According to r2SCAN, Te4 Zr1 (No. 124) has a density of states within about 0.2 eV of the Fermi energy of 0.197 states/eV per atom, a G_VRH of 23.08 GPa, a modulus of elasticity (Hill average) of 54.23 GPa, an elastic constant C11 of 73.82 GPa, an elastic constant C12 of 14.74 GPa and an elastic constant C13 of 2.19 GPa.